First-principles data

Within MACE-MPA-0 (machine-learned potential), strontium germanate (space group R32, #155) (under 5 GPa) (remark: without LO-TO splitting) is found to have an ω_max(Γ) of 741 1/cm.
MgSnN2 (space group P3m1) was studied in SevenNet-l3i5 (machine-learned potential) (remark: without LO-TO splitting), where its ω_max(Γ) equals 599 1/cm.